Computed values

Compound  System  Theory  Length of the Re–F bond that is cleaved in the reaction [Å]  Bond order (Mayer) of the Re–F bond broken on going from reactants to products  Length of the Al–H bond that is cleaved in the reaction [Å]  Bond order (Mayer) of the Al–H bond broken on going from reactants to products  Re–H distance (bond formed in the reaction) [Å]  Re-H Mayer bond order (bond formed by the reaction)
pre-reaction complex of the gas-phase ligand exchange ReF6 + AlH(CH3)2 → ReHF5 + Al(CH3)2F  2S+1 = 2  ωB97X-D3(BJ)  1.89  0.82  1.59  0.95  4.70  0.00